Computed values

bixbyite In2O3 in Ia-3, vanadium (V, which isn't a vacancy) on In's site, charge +1, spin 1/2, on the In site with 6 O at a mean 2.19 Å, about C2 symmetry, nucleus: In with 6 O at 2.17 to 2.27 Å, 3.78 Å from the atom with the most spin, mean of 2 alike by PBEsol on HSE06 geometries (remark: rough, as it's sensitive to the k-mesh; the isotropic part lacks core polarization) → ¹¹⁵In isotropic hyperfine constant 9.96 MHz, anisotropic ¹¹⁵In hyperfine interaction constant b (A∥ = a + 2b) 0.48 MHz